Calculated properties

monoclinic Cs2 Er2 Pa1 S6 (No. 12)
functional: r²SCAN+rVV10
sizes of spin moments without 4f moments (with spin-orbit coupling, Pa): 0.88 μB
net spin moment without 4f moments (with spin-orbit coupling): 0.95 μB per formula unit

V7(PO4)6 (P-1)
functional: HSE06
calculated least direct gap: 1.29 eV

hexagonal Fe3 Ta5 (No. 193)
functional: r2SCAN
volume: 15.4 Å³ per atom

hexagonal N2 Sb1 Ti4 Zn1 (No. 187)
functional: r2SCAN
states at Fermi level with spin-orbit coupling: 0.67 per eV per atom

BaPdAl (P4/nmm)
functional: r²SCAN+rVV10
mean Bader charge (Ba): 1.01 e
mean Bader charge (Pd): -2.50 e
mean Bader charge (Al): 1.50 e

RhIr2 (P4/mmm), 193Ir Mössbauer spectrum
functional: r2SCAN
mean isomer shift against Ir metal: 0.26 mm/s

monoclinic As4 Hf1 Pd4 Ti1 Zr1 (No. 6)
functional: r2SCAN
volume: 17.7 Å³ per atom

hexagonal Al3 Rh1 Zr2 (No. 194)
functional: r2SCAN
volume: 17.1 Å³ per atom